indium gallium zinc oxide (space group P2/m, No. 10), Li incorporated on the Zn sublattice, ordered cation arrangement, net magnetization 1 μB (q = 0), 0 μB (q = -1) by DD-r2SCAN → mass-weighted displacement ΔQ between charge states 0 and -1 4.27 amu^½ Å, max. atomic displacement, 0/-1 0.33 angstrom
InGaZnO4 (R3m) with W on 11.1% of the In sites (1.4×10²¹ cm⁻³), crystal with Ga and Zn in separate layers, periodic array of neutral dopants, at the undoped r2SCAN lattice, site symmetry m, no spin-orbit coupling by LAK on r2SCAN geometries (remark: not checked against measurements; dopant states pin the Fermi level, so the carrier count is an estimate) → atom-projected weight of W at the conduction band edge EC 6.4 %, spin splitting at the bottom of the conduction band (E_minority − E_majority) 0.095 eV
aqueous-phase reaction of HF, aided by H3O⁺, with the silicon nitride model compound Si(OH)3-NHSi(OH)3 to break the Si–N bond, with 3 extra water molecules treated explicitly, 1 mol L⁻¹ preassembled etchant, via an associative pathway by PBE0-D3(BJ)/SMD//B3LYP-D4 (remark: this method missed its lab check; the change with temperature is unreliable; ωB97M-V's Si-N barriers are far below those from measured etch rates) → log10 of the Eyring rate constant per bond (s⁻¹) at 80 °C and 1 M preassociated etchant 7.8
gas-phase electron-impact dissociative ionization e + GeBr2I → GeBrI⁺ + Br + 2e by CCSD(T)//ωB97X-D3(BJ) (remark: not checked against measurements) → minimum energy thermochemically required for the reaction at 0 K 10.78 eV
a-TiO2 with a surface OH coverage of 4.1 per nm², reaction O-H* + HfCl4 → O-HfCl3* + HCl at a full inhibitor layer of trimethoxy(propyl)silane (bound by Si(nPr)(OMe)3 + H* → SiC5H13O2* + CH4O; 2.0 per nm²), less one molecule per cell,, 1.46 nm² of surface per supercell by r2SCAN+rVV10 (remark: an unconfirmed saddle; one patch of a glass that a learned potential made) → r‡(H–Cl) for the reacting atoms 1.44 angstrom, r‡(Hf–O) for the reacting atoms 2.20 angstrom, r‡(O–H) for the reacting atoms 1.39 angstrom, r‡(Hf–Cl) for the reacting atoms 4.06 angstrom
the reaction SiH2CH3* → SiHCH3* + H* on Ru(0001) by harmonic transition-state theory on optB88-vdW//rev-vdW-DF2 (remark: the same calculation in rev-vdW-DF2 missed its lab check on barriers; a bond is so stretched that an adsorbate may be little more than its pieces) → decadic logarithm of the forward rate coefficient in s⁻¹ at 200 °C 11.5, decadic logarithm of the forward rate coefficient in s⁻¹ at 300 °C 11.7, decadic logarithm of the forward rate coefficient in s⁻¹ at 400 °C 11.9, log10 of the backward rate constant in site⁻¹ s⁻¹ at 300 °C and unit coverages 10.8
(101) surface of α-cristobalite SiO2 with 4.9 Q³ silanols/nm², band of the bend of OH bonded to Si (the lower in wavenumber of 2 such; 3 modes per cell) at the reacting site after the step O-H* + SiPh(OMe)3 → O-SiPh(OMe)2* + MeOH, computational cell 1.6 nm² in area by r2SCAN+rVV10 (remark: such values missed their lab check in r2SCAN+rVV10; the product may have lower forms) → ω_harm (intensity-weighted mean) 916 1/cm, harmonic wavenumber after deuteration (H → D) 677 1/cm
loss of NH2 from gas-phase BH2(NH2)⁺ to form BH2⁺ by ωB97M-V//ωB97X-D3(BJ) (remark: not checked against measurements) → reaction energy for dissociation at 0 K 3.84 eV